First-principles data

## fluorine-on-oxygen substitutional defect in InGaZnO4 (amorphous, 270 K/ps cooling), O position, pre-defect bond distances (Å): 1.84 (Ga), 1.98 (Zn), 2.15 (Zn), 2.20 (In)
HISS results
remark: a learned potential made the glass; not checked against measurements; one site in one model
reaction energy ΔE for V_O (charge 0) + ½F2 → filled site (charge +1) with EF at the conduction band minimum (negative if favourable): -4.22 eV
reaction energy ΔE for V_O (charge +2) + ½F2 → filled site (charge +1) with EF at the conduction band minimum (negative if favourable): -5.89 eV